Computed values

formula	symmetry	system	method	remark	surface energy γ [J m-2]
TaO	Pm-3m	(110) surface, 9.9 Å film	hybrid DFT (HSE06)	doubtful: it includes the strain energy of another functional's geometry	2.9
CaCu4P2	P42/mnm	(001) surface, 5.6 Å film	PET-OMAD-S (machine-learned potential)	-	1.2